IrO₂ (Pa3̄, no. 205), substitutional P impurity at the O site (P_O), 12.5% P by r2SCAN (remark: doubtful) -> mean distance between the dopant and its 3 nearest neighbours 1.989 Å
α-GeS, substitutional Li impurity at the Ge site (Li_Ge), 25% Li by rev-vdW-DF2 -> mean distance between the dopant and its 3 nearest neighbours 2.623 Å, relative change in volume per atom -11.18 %
RbAu3Se2 (P-3m1), Sb substituting for Se, 25% Sb by PBEsol -> mean distance between the dopant and its 3 nearest neighbours 2.620 Å
VTa₃O₁₀ (Pm, no. 6), substitutional Cl impurity at the O site (Cl_O) (site 3 of 10), 5% Cl by PBE -> mean distance between the dopant and its 3 nearest neighbours 2.584 Å, relative change in volume per atom 2.799 %
Ni₅Te₈ (P3̄m1, no. 164), substitutional I impurity at the Te site (I_Te) (3-fold site), 12.5% I by PBE (remark: doubtful) -> mean distance between the dopant and its 3 nearest neighbours 2.718 Å
Hf6CN3 (Pm), Zr substituting for Hf (site 1 of 6), 16.7% Zr by r2SCAN (remark: doubtful) -> mean distance between the dopant and its 3 nearest neighbours 2.319 Å
Sn2Ge2SSe3 (Pm), Tl substituting for Sn (site 1 of 4), 25% Tl by rVV10 -> mean distance between the dopant and its 3 nearest neighbours 3.072 Å, relative change in volume per atom 0.614 %
TaScO₄ (I4̄m2, no. 119), substitutional F impurity at the O site (F_O) (next to 1 Sc and 2 Ta), 25% F by r2SCAN -> mean distance between the dopant and its 3 nearest neighbours 2.164 Å, relative change in volume per atom 4.711 %